| Compound | Space group | System | Method | Remark | Surface energy [J/m²] |
|---|---|---|---|---|---|
| MgLaPdSi2 | I-4m2 | (100) surface, 10.4 Å film | LDA | doubtful: it includes the strain energy of another functional's geometry | 1.57 |
| CdZn2O3 | Cc | (010) surface, 15.1 Å film | BEEF-vdW | doubtful: it includes the strain energy of another functional's geometry | 0.91 |
| BaZnO2(100) surface | Pna21, orthorhombic | 12.6 Å film | PET-OMAD-S (machine-learned potential) | - | 0.53 |
| MgLa2O4(110) surface | Cmce, orthorhombic | 7.5 Å film | WC | doubtful: it includes the strain energy of another functional's geometry | 1.43 |
| MnP-type WP | Pnma | (010) surface, 6.5 Å film | rMS-RPBEl | doubtful: it includes the strain energy of another functional's geometry | 2.10 |
| Ta2N | P-31m | (10-11) surface, 13.4 Å film | r²SCAN+SOC | doubtful: it includes the strain energy of another functional's geometry | 3.05 |
| Sc2Cr2CSi2(010) surface | C2/m, monoclinic | 8.6 Å film | PBEsol | - | 2.51 |
| Ti2TaMo3(110) surface | P4mm, tetragonal | 4.4 Å film | BEEF-vdW | doubtful: it includes the strain energy of another functional's geometry | 2.45 |
| Pb5SnS6(010) surface | C2/m, monoclinic | 6.2 Å film | vdW-DF3-opt1 | doubtful: it includes the strain energy of another functional's geometry | 0.72 |
| Ni5Al3(100) surface | Pbam, orthorhombic | 9.9 Å film | HSE06 | doubtful: it includes the strain energy of another functional's geometry | 2.27 |
| BaAg2SiSe2Te2 | Fmm2 | (110) surface, 7.3 Å film | r2SCAN | - | 0.24 |
| YbNi2P2(100) surface | I4/mmm, tetragonal | 7.7 Å film | r²SCAN+rVV10 | - | 1.83 |
| GdRhSi(110) surface | Pnma, orthorhombic | 7.3 Å film | HISS | doubtful: it includes the strain energy of another functional's geometry | 1.82 |
| Ta4NbW | P4/mmm | (110) surface, 9.2 Å film | r²SCAN+SOC | - | 2.62 |
| NaCl-type BaPo(110) surface | - | 5.0 Å film | HSE06 | - | 0.40 |
| Ni2AuSn2(11-20) surface | P3m1, trigonal | 4.3 Å film | PBEsol | - | 1.07 |
| KFeMo2O8(10-10) surface | P-3m1, trigonal | 9.8 Å film | r²SCAN+rVV10 | doubtful: it includes the strain energy of another functional's geometry | 1.84 |
| La2Sb(110) surface | Pnma, orthorhombic | 8.1 Å film | LDA | doubtful: it includes the strain energy of another functional's geometry | 0.90 |
| CoPTe | P21/c | (110) surface, 12.2 Å film | OFR2 | doubtful: it includes the strain energy of another functional's geometry | 1.31 |
| NiCu2Al(100) surface | I-4m2, tetragonal | 9.1 Å film | LDA | - | 2.40 |
| ZrNb2Mo | P4/mmm | (110) surface, 6.8 Å film | HSE03 | doubtful: it includes the strain energy of another functional's geometry | 2.17 |
| TaCu2Al | P4mm | (110) surface, 4.0 Å film | r2SCAN | - | 1.95 |
| W7Ag(100) surface | Cmmm, orthorhombic | 4.7 Å film | PBEsol | - | 3.49 |
| ScIrGa2 | P21/m | (001) surface, 4.8 Å film | r2SCAN | - | 1.39 |